vdW-DF2 gives Sn$_2$Ca (space group P$\bar{3}$m1, No. 164) a V/N of 34.0 Å3/atom. DFT-PBEsol gives ordered Hg$_{0.6}$Cd$_{0.4}$Se (space group R3m, No. 160) (constrained to the Hg$_3$Zn$_2$Se$_5$ lattice) (remark: without LO-TO splitting) a highest phonon wavenumber at q = 0 (without LO–TO splitting) of 214 cm^-1.